* Cu3Au-type AuAg3, (111) facet, t_film = 7.2 Å: PBE work function Φ 4.7 eV
* In (indium), (111) film, thickness ≈ 8 Å, Ti substituted for the outermost In: PBE work function Φ 3.6 eV
* hcp Ru in P63/mmc, (0001) surface, 4.2 Å film: PBEsol work function Φ 5.2 eV; vs experiment: work function = 5.52 eV (single crystal, (0001) face, photoemission)
* Nb2AsP in Imm2, (010) facet, t_film = 5.1 Å: LDA work function Φ 4.7 eV
* Co (cobalt), (001) film, thickness ≈ 10 Å, Pt substituted for the outermost Co: LDA work function Φ 5.9 eV
* Cu3Sn in P63/mmc, (0001) facet, t_film = 6.5 Å: PBE work function Φ 4.5 eV
* Ti (titanium), (0001) film, thickness ≈ 12 Å, Ta substituted for the outermost Ti: PBEsol work function Φ 5.0 eV
* TiGeS2Se2, sheet: RPBE (remark: doubtful) work function Φ 5.6 eV
* Li2PdGa in F-43m, (110) facet, t_film = 10.6 Å: PBEsol work function Φ 3.8 eV
* WMoSi4 in Cmmm, (010) facet, t_film = 11.7 Å: PBEsol work function Φ 4.5 eV
* delta-AuSn in P63/mmc, (11-20) surface, 8.6 Å film: PBE work function Φ 4.4 eV
* TaMoSeS3, sheet: PBEsol (remark: doubtful) work function Φ 5.9 eV
* Ba2CuO3 in Immm, (001) surface, 19.4 Å film: r2SCAN work function Φ 1.4 eV
* B2 PdCu in Pm-3m, (110) surface, 8.5 Å film: PBE work function Φ 5.0 eV
* B2CTe in R3m, sheet, 3 layers: rVV10 (remark: doubtful) work function Φ 4.3 eV
* Ge5Si2C in P3m1, (11-20) facet, t_film = 5.6 Å: r2SCAN work function Φ 4.9 eV